Simulation summary

* Sn5S2Te3 [Cm], under biaxial strain of +2% in the (001) plane, other dimensions fixed: r²SCAN calculated minimum direct band gap 0.460 eV
* Sr3BaTe4 [Pm-3m]: HSE06 calculated minimum direct band gap 2.433 eV
* Cd2Br3Cl3 [C2]: DSH calculated minimum direct band gap 5.825 eV
* ZrAs2O6F2 [P-3m1], under 2 GPa: evGW@r2SCAN calculated minimum direct band gap 7.672 eV
* MgAl2Se4 [I-42m], +1.5% biaxial strain in the (001) plane: GW (G0W0@r2SCAN) calculated minimum direct band gap 3.749 eV
* AlBN2 [Pmn2_1], -1% (001) biaxial strain: DD-PBE0 calculated minimum direct band gap 6.582 eV
* SnPb5S4Se2 [P-3m1], -1.2% (11-20) biaxial strain: r²SCAN calculated minimum direct band gap 0.373 eV
* Ga2BAlN3P [Pm]: HSE06 calculated minimum direct band gap 1.908 eV, hole conductivity effective mass (directional harmonic mean) 0.427 m_e, shear modulus (VRH average) 115.4 GPa, E_VRH 287.0 GPa, ν_VRH 0.243, isotropic aggregate V_P 8.646 km s⁻¹
* magnesium metavanadate [C2/m]: PBEsol+U (remark: doubtful: this method may have relaxed the cell to another structure than the given one) calculated minimum direct band gap 3.004 eV
* CdI2-type silicon disulfide: DD-r2SCANH calculated minimum direct band gap 3.167 eV
* B5P3Sb2 [R3m]: HSEsol calculated minimum direct band gap 1.863 eV
* Zn3Cd2S2Te3 [R3m]: r2SCANh+SOC calculated minimum direct band gap 0.732 eV
* Ge2Si [Imm2]: HSEsol calculated minimum direct band gap 1.564 eV
* Hg4CdTe5 [I-4m2]: B3PW91 calculated minimum direct band gap 0.221 eV [observed: Hg0.8Cd0.2Te (alloy, F-43m): band gap = 0.16 eV (298 K, optical absorption)]
* NaRbH2Cl4 [I422]: PBEsol+D3(BJ) calculated minimum direct band gap 5.182 eV
* GaBNAs [P-6m2], +1% (0001) biaxial strain: LDA (VWN) (remark: doubtful: the gap is so narrow that the bands may be crossed or inverted) calculated minimum direct band gap 0.301 eV